Calculated properties

According to r²SCAN-D4//ωB97X-D3(BJ), the reactant-side complex (gas-phase ligand exchange, Pt(CH₃)₂F₄ + Al(CH₃)₃ → Pt(CH₃)₃F₃ + Al(CH₃)₂F) (singlet) (remark: not checked against measurements) has an enthalpy change from the free reactants at 298 K of -80.4 kJ/mol.
At the r²SCAN ΔSCF on r²SCAN+rVV10 geometries level, a W atom (in F5W; bonded to 5 F, and to Rh of the surface) of the adsorbed product of the step WF6 → WF5* + F* on bare Rh(111) surface (coverage 1.01 per nm²) (remark: not checked against measurements; the product may have lower forms; less sure for a transition metal in a compound) shows a XPS chemical shift of W 4f7/2 vs. W bonded to 6 F in WF₆(g) (adsorbate-free surface work function added) of -6.48 eV, an initial-state W 4f7/2 binding energy shift (vs. W bound to 6 F in gaseous WF₆, work function of the adsorbate-free surface added) of -2.30 eV and a final-state (FS) term of the W 4f7/2 CLS (ref. W bound to 6 F in WF₆ gas, adsorbate-free surface WF added) of -4.18 eV.
According to r²SCAN+rVV10, a 5-atom Pd cluster on bare rutile TiO2(110) (lowest form found, unreacted with the surface) (remark: this method missed its lab check; this method wrongly makes the bulk metal magnetic; depends on the slab's thickness) has an excess energy per atom relative to the bulk metal of 1.40 eV.
According to LAK on r²SCAN geometries, a Ga atom (bonded to 5 O; 3.11 Å from the defect) at interstitial H (charge +1; as a hydroxyl; nearest metals Ga at 2.5 Å, Ga at 2.6 Å, Ga at 2.6 Å, Ga at 3.1 Å and Ga at 3.2 Å) in amorphous In-Ga-Zn oxide (In:Ga:Zn = 1:4:1) (remark: such values missed their lab check; a learned potential made the glass; the sign means little, as η is near 1) has a ⁷¹Ga quadrupole coupling constant (C_Q) of 10.7 MHz.
At the HSE06 level, Sb on Si's site in Si2N2O [Cmc21] (net spin 1 μB at charge 0 and 0 μB at charge -1) (remark: such values missed their lab check) shows a structural relaxation energy of the q = 0 state from the atomic positions of the q = -1 state of 1.25 eV, a mean number of phonons emitted (Huang–Rhys factor) on relaxing in charge state 0 from the charge -1 geometry of 39, an effective mode energy in charge state 0, one-dimensional 0/-1 configuration coordinate of 27 meV, a structural relaxation energy of the q = -1 state from the atomic positions of the q = 0 state of 1.36 eV, a mean number of phonons emitted (Huang–Rhys factor) on relaxing in charge state -1 from the charge 0 geometry of 37 and an effective mode energy in charge state -1, one-dimensional 0/-1 configuration coordinate of 32 meV.
At the LDA level, BaZrO₃ perovskite with 1 Zn on Zr sites and 1 oxygen vacancy per 8 f.u. (lowest arrangement found, stress-free, space group Cm, pseudocubic axes a ≤ b ≤ c, single domain at 0 K and fixed strain) (remark: the same calculation in r2SCAN+rVV10 missed its lab check; the cell is polar, so this may be a frozen ferroelectric's response) shows an average static permittivity ⟨εs⟩ of 40.2, an a-axis static dielectric constant of 38.4, a static εr along b of 38.4 and a static dielectric constant along c of 43.7.
At the r²SCAN level, W in place of Ru at the RuAl(110) / TiN(111) (N-terminated) coincidence interface (one solute atom per 1.64 nm², matched at 13:21 surface cells, rotated by 11.3°, TiN strained by 1.7% and -1.2%) (remark: not checked against measurements; an idealized interface, with no sites tried inside the TiN) shows a minimum segregation energy over all sites, relative to a substitutional site in bulk RuAl (negative if bound) of -1.21 eV.
At the harmonic transition-state theory on rev-vdW-DF2 level, the reaction Ru(cymene)(chd)* → Ru(cymene)* + chd* on Ru(0001) precovered with 5.7 CO per nm² (1.59 nm² cell, chd: 1,3-cyclohexadiene, cymene: p-cymene) (remark: this method missed its lab check on clean surfaces' barriers; the barrier may be too high, as the path starts above the reactants' lowest state; the path may rise further; any barrier to entering the layer is left out; only an estimate, as no saddle converged; may be too fast, as any rise to the separated fragments isn't counted) shows a log10(reaction probability per collision from the gas) at 300 °C, site blocking by the layer ignored of -1.2.
According to r²SCAN, F trapped at a vacancy of Si in IrSi [Pnma] (F next to 4 Ir, including the vacancy's formation, F taken from F2 gas, removed Si referred to the pure element) (remark: not checked against measurements) has a solution energy without ZPE correction of 1.78 eV and an E_sol (with ZPE) of 1.78 eV.
At the harmonic transition-state theory on r²SCAN+rVV10//rev-vdW-DF2 level, the reaction SiH3CH3* → CH3* + SiH3* on Si-terminated PtSi(011) (axes b < a < c) precovered with 4.4 PF3 per nm² (1.58 nm² cell) (remark: the same calculation in rev-vdW-DF2 missed its lab check on clean surfaces' barriers; the layer rearranges into a lower form than its reference; counts from the reactant's rearranged layer; the search may have missed a lower arrangement of the layer) shows a log10 k_fwd (s⁻¹) at 200 °C of -0.9, a log10 k_fwd (s⁻¹) at 300 °C of 1.0 and a log10 k_fwd (s⁻¹) at 400 °C of 2.4.
According to HSE06, interstitial N in rhombohedral Bi2Se3 [R-3m] has a dNN(N–Se) at q = +3 of 1.66 Å, a dNN(N–Se) at q = +2 of 1.71 Å and a dNN(N–Se) at q = -1 of 1.86 Å.
At the r²SCAN level, an N vacancy with added O near the Al₂O₃/GaN(0001) interface (6.2 Å into the GaN from interface 2, the N face, (000-1), of GaN against Al2O3) (remark: one site in one model; not checked against measurements) shows an energy released on binding a free O atom, with the defect in charge state +1 both before and after of 8.21 eV, an energy cost of removing the bound O as a free atom with the Fermi energy at the valence band edge Ev of GaN of 8.21 eV, an oxygen binding energy referenced to the isolated atom (Fermi energy at the center of the GaN bandgap, positive if favorable) of 8.21 eV and a binding energy relative to an isolated O atom with the Fermi level at the conduction band minimum of GaN (positive = bound) of 8.19 eV.
At the r²SCAN level, an O atom (bonded to 1 Ga and 2 Zn; 4.00 Å from the defect) at interstitial H (charge +1; as a hydroxyl; nearest metals Zn at 2.4 Å, Zn at 2.4 Å, Zn at 2.5 Å, Ga at 2.6 Å and Zn at 2.6 Å) in amorphous multicomponent oxide with In, Ga and Zn cations in a mole ratio of 1:3:6 (remark: such values missed their lab check; a learned potential made the glass) shows a C_Q (e²qQ/h) of ¹⁷O of 3.25 MHz and an EFG asymmetry parameter η of 0.68.
At the r²SCAN+rVV10 on r²SCAN geometries level, interstitial Co in amorphous Si₄O₅N₂ (Fermi level at mid-gap) (remark: not checked against measurements; a learned potential made the glass; charge or spin leaves the guest in some cells) shows a lowest-energy charge state of 0.00 e.
According to ωB97X-D3(BJ), the product complex of the gas-phase silylation NbH3Cp2 + SiH4 → NbH3(SiH3)Cp + CpH (singlet) has a H-C bond distance (bond that forms during the reaction) of 1.10 Å and a MBO(H–C) for the bond formed during the reaction of 0.95.
At the r²SCAN+rVV10 level, the etch step (*Ge)SiH(OH)2 + H2O(g) → *GeH + SiH(OH)3(g) (H2O breaking the last Si-Ge back bond) on (111)-oriented germanium in which every top surface atom carries one H atom (1.25 nm² cell) (remark: not checked against measurements) shows a ΔE_ads prior to reaction (< 0 when bound) of -0.45 eV, an energy of the separated products relative to the separated reactants of -0.76 eV, a reaction energy from separated reactants to adsorbed products of -1.00 eV and a desorption energy E_des of the volatile product of 0.24 eV.
At the PBEsol ΔSCF on r²SCAN geometries level, a Ba dopant on a Hf site adjacent to a Nb dopant on a Hf site in monoclinic HfO₂ (charge -1, atom: Ba with 8 O at 2.36 to 3.36 Å, part of the defect) (remark: such values missed their lab check, which had only other elements) shows a Ba 3d XPS chemical shift vs. Ba on the Hf site (q = -2) of 0.32 eV.
According to PBEsol, an ordered alloy with Al on 1 of 16 W sites in W [Im-3m] (neutral W15Al cell of symmetry Pm-3m, in tension along [100], other stresses relaxed) (remark: not checked against measurements; earlier instabilities weren't tested) has an ideal tensile strength (ITS, first local maximum in true stress) of 25.7 GPa, a critical engineering strain εc at peak tensile stress of 13.7 % and a relative change in theoretical tensile strength σth vs. the pure host of -13.8 %.
At the r²SCAN level, an O atom (bonded to 2 In and 2 Zn; 3.45 Å from the defect) at an O vacancy holding one H (charge +1; as H on metal; the missing O was bonded to 1 In and 3 Zn; nearest metals Zn at 1.8 Å, Zn at 1.8 Å, Zn at 2.0 Å, In at 2.4 Å and Ga at 3.6 Å) in amorphous multicomponent oxide with In, Ga and Zn cations in a mole ratio of 1:1:4 (remark: such values missed their lab check; a learned potential made the glass; the sign means little, as η is near 1) shows a C_Q (e²qQ/h) of ¹⁷O of -2.69 MHz and an EFG asymmetry parameter η of 0.94.
According to G0W0@ωB97X-D3(BJ)//ωB97X-D3(BJ), gaseous BH2F (name: fluoroborane) (remark: not checked against measurements) has a negative of the energy of occupied level 6 relative to vacuum, counted from the highest, degenerate levels grouped of 38.2 eV.
According to r²SCAN, a Cl dopant on a C site adjacent to a Ga dopant on a Si site in 4H-CSi (4H polytype, charge 0, Cs symmetry, atom: the defect's Cl, with 3 Si and 1 Ga as neighbours) has a largest eigenvalue of the on-site force-constant matrix (all other atoms held fixed) of 12.6 eV/Å², a self-force constant along the middle principal axis with the rest of the lattice frozen of 11.9 eV/Å² and an on-site force constant along the softest direction (all other atoms fixed) of 9.04 eV/Å².
At the binary-encounter-Bethe (BEB) theory on G0W0 levels//ωB97X-D3(BJ) level, gaseous NO3 (name: the neutral radical of the nitrato ligand) (remark: not checked against measurements) shows an ionization rate constant Kiz for Maxwellian electrons at Te = 2 eV of 2.8e-17 m³/s, an ionization rate constant Kiz for Maxwellian electrons at Te = 3 eV of 3.8e-16 m³/s, an ionization rate constant Kiz for Maxwellian electrons at Te = 5 eV of 3.7e-15 m³/s and an ionization rate constant Kiz for Maxwellian electrons at Te = 10 eV of 2.6e-14 m³/s.
According to LC-ωPBE-D3(BJ)/SMD//B3LYP-D4, the aqueous cleavage of the Ge-Si bond of Ge(OH)2-Si on an edge of a ten-atom cage cut from silicon and capped with H, as on a (100) face, with Si elsewhere (a cluster model of SiGe) by HF2⁻ (3 further explicit waters, etchant at 1 mol/L, associative path) (remark: this method missed its lab check; the change with temperature is unreliable; ωB97M-V's barriers for Ge and SiGe are far above those from measured etch rates) has a log10 of the Eyring rate constant per bond (s⁻¹) at 80 °C and 1 M etchant of -9.1.
At the PBE0-D3(BJ)/SMD//B3LYP-D4 level, the reaction Ge(GeH₃)(OH)₂-GeH₃ + H2O (Ge-Ge cleavage, aqueous, Ge cluster model) (4 further explicit waters, in pure water, associative path) (remark: this method missed its lab check; ωB97M-V's barriers for Ge and SiGe are far above those from measured etch rates) shows a Gibbs energy of activation at 25 °C taken as the largest increase from the reactants or any preceding minimum of 127.1 kJ/mol and a log10 of the Eyring rate constant per bond (s⁻¹) in pure water at 25 °C of -9.5.
At the r²SCAN+rVV10 level, Sb_6 cluster on the clean TaC(100) surface (lowest flat-lying form) shows a shortest Sb-Sb internuclear distance in the cluster of 2.84 Å, a nearest-neighbor distance to a surface C atom of 2.19 Å, a net atomic charge summed over the cluster, Bader method of -0.84 e, a total Hirshfeld spin moment of the cluster of 0.0 Bohr magnetons and a cluster–support adhesion energy, E_adh (gas-phase cluster fixed in the adsorbed geometry as reference, positive for binding) of 10.87 eV.
At the r²SCAN level, Si on Hf's site near the interface of monoclinic HfO2(001) on amorphous SiO2 (5.8 Å into the monoclinic HfO2 from interface 1, at a site bonded to 7 O) (remark: one site in one model; the same calculation in HSE06 missed its lab check) shows an effective correlation energy U_eff at charge state -1 of 0.21 eV.
According to PBEsol on HSE06 geometries, F on O's site next to Y on Zr's site in HfZrO4 [Pc] (polar orthorhombic phase, Hf and Zr in alternate (001) planes, charge +1, spin 1/2, on the O site with 1 Hf and 2 Zr at a mean 2.11 Å, about C1 symmetry, nucleus: F with 1 Hf at 2.17 Å, 1 Y at 2.20 Å, 1 Zr at 2.27 Å and 1 O at 2.41 Å, part of the defect, 3.18 Å from the atom with the most spin) (remark: a lower, rearranged state exists; in a test radical the isotropic part was over 25% off the all-electron value) has an isotropic part of the fluorine-19 hyperfine coupling of 1.17 MHz and an anisotropic ¹⁹F hyperfine constant b (A∥ = a + 2b) of 1.43 MHz.
According to r²SCAN, an In atom (bonded to 5 O; 2.82 Å from the defect) at interstitial H (charge -1; as a hydroxyl; nearest metals Zn at 2.4 Å, In at 2.5 Å, In at 2.5 Å, Ga at 2.7 Å and Ga at 2.7 Å) in amorphous In-Ga-Zn oxide (In:Ga:Zn = 2:3:1) (remark: such values missed their lab check, which had only other elements; a learned potential made the glass; metals trap two of the electrons, and in HSE06 such forms are almost never as stable as charge +1) has a ¹¹⁵In quadrupolar coupling constant C_Q of 167 MHz and an EFG asymmetry parameter η of 0.50.
At the HSE06 level, a Cl dopant on an O site adjacent to a N dopant on an O site in monoclinic O₂Zr [P2₁/c] (charge +3, spin 1/2, on the O site with 3 Zr at a mean 2.09 Å and the O site with 3 Zr at a mean 2.09 Å, about C1 symmetry, nucleus: O with 3 Zr at 2.07 to 2.14 Å, 2.7 Å from the atom with the most spin) shows a smallest-magnitude principal value of the ¹⁷O hyperfine tensor of -4.28 MHz, a principal component of A(¹⁷O) with the second-largest magnitude of -4.35 MHz, a largest-magnitude principal value of the ¹⁷O hyperfine tensor of -19.0 MHz and a core correction A1c to the ¹⁷O Fermi-contact hyperfine coupling of 3.89 MHz.
According to rev-vdW-DF2, the reaction Sc(N(CH3)2)3* → Sc(N(CH3)2)2* + N(CH3)2* on Al/Sc-terminated Al3Sc(111) precovered with 10.3 Sc per nm² (2.03 nm² cell) (remark: this method missed its lab check on clean surfaces' barriers) has a forward activation barrier from the adsorbed reactant of 0.65 eV, a transition-state energy referenced to the vapor-phase reactant of -3.89 eV and a transition-state destabilisation relative to the clean surface, both energies referenced to the gas (positive = less stable) of -1.88 eV.
At the ωB97M-V//r²SCAN+rVV10 level, the reaction Al(CF3COO)3* → Al vacancy + Al(CF3COO)3(g) at a top Al atom (originally bonded to 5 F) on α-AlF₃(01-12) at the pentacoordinated surface site (1.92 nm² cell) (remark: not checked against measurements; a state may be metastable) shows a ΔE_des of the etch product of 5.36 eV.
According to LAK with a full core hole on r²SCAN geometries, an O atom (neighbours Zn at 2.07 Å (which has 4 O), In at 2.10 Å (5 O), In at 2.27 Å (4 O), In at 2.29 Å (6 O); 1.7 Å from the defect) at an O vacancy (charge +2; the missing O was bonded to 2 In and 2 Zn; nearest metals In at 2.0 Å, In at 2.2 Å, Zn at 2.6 Å, Zn at 2.9 Å and Zn at 3.1 Å) in amorphous multicomponent oxide with In, Ga and Zn cations in a mole ratio of 3:1:1 (remark: such values missed their lab check; a learned potential made the glass; includes a lasting rearrangement of the glass) has an oxygen K-edge absorption threshold shift ΔE relative to the same atom in the absence of the defect of -0.43 eV and an O K-edge XAS centroid shift vs. the same atom in the defect-free structure of -0.17 eV.